Computed values

With DFT (PBEsol), we obtain for KCsH2S2 [Pm] (+1% biaxial strain in the (100) plane) an atomic volume of 26.7 A^3/atom.

Calculations on B3N2P [R32] with hybrid DFT (HSE06) yield a calculated direct band gap of 3.108 eV.

With DFT (r2SCAN), we obtain for Cu3Rh [P63/mmc] a density of 10.04 g/cm3, an average nearest-neighbor distance ⟨dNN⟩ of 2.558 Å, a unit-cell edge length a of 5.175 Å, a cell parameter along the c axis of 4.187 Å and an average of the 12 shortest interatomic distances from the Rh site of 2.586 Å.

With DFT (PBEsol), we obtain for Ag4Au [I4/m] an atomic volume of 16.7 A^3/atom.